| Compound | Case | Theory | Remark | min. Zn-F bond distance [angstrom] | max. Zn-F bond distance [angstrom] | Bond length d(Zn-O) [angstrom] | Distance from surface Zn to the bonded Cl atom of the adsorbate [angstrom] |
|---|---|---|---|---|---|---|---|
| fluorinated hexagonal (wurtzite) ZnO(10-10) with a surface F density of 11.9 nm⁻² | surface Zn atom (bonded to 3 F and O, and to Cl of the adsorbate; 1.4 Å below the adsorbate-free surface's top heavy atom) beside reacted AlCl3 (split into AlCl2 (on F and O) and Cl (on Zn)), adsorbate coverage of 0.75 per nm² | r2SCAN+rVV10 | the surface is metastable, as it has a lower form; other products may be lower | 1.93 | 2.09 | 2.03 | 2.29 |